First-principles data

compound, system, functional, length of the new In-O bond in the product [Å]
hydroxylated bixbyite In2O3(111) surface with a bridging OH density of 3.4 nm⁻², "reaction (O)2InMe* + H2O → (O)2In(OH)* + CH4 (co-reactant's ligand exchange; following O-H* + InMe3 → O-InMe2* + CH4 and then O-H* + O-InMe2* → (O)2InMe* + CH4; the grafted In is bonded to three O of the surface), 1.78 nm² surface cell", r2SCAN+rVV10, 1.98